Simulation summary

PBEsol gives RbKP2F8 (space group #5) a lowest optical phonon frequency at Γ (imaginary shown as negative) of 47.34 cm^-1, an ε∞ (isotropic average) of 2.097 and a direction-averaged n(0) of 1.448.
PET-MAD-S 1.6 (machine-learned potential) gives V4Pd (space group #139) a lowest optical phonon frequency at Γ (imaginary shown as negative) of 118.7 cm^-1.